monoclinic BiAsO4 (bismuth orthoarsenate) (#11); PBEsol; shear modulus G: 27 GPa; Young's modulus (Y): 68 GPa